Calculated properties

crystal & symmetry & system & theory & remark & result \\
\hline
inverse perovskite Sr$_{3}$SnO & - & - & MACE-MPA-0 (machine-learned potential) & - & formation energy per atom -1.6 eV per atom \\
HfZrO$_{4}$ & Pm & 3 + 3 superlattice & HLE17 & doubtful & conduction-band effective mass 1.60 m0 \\